DFT results

Within HSE, antimony on the nitrogen site (SbN) in aluminium nitride (AlN) (charge +3, spin 3/2, about C3v symmetry, nucleus: Sb with 4 Al at 2.54 to 2.55 Å, part of the defect and with the most spin) (remark: the ground state is unsure) is found to have a net f spin on the atom (in its PAW sphere) of 0.002 electrons.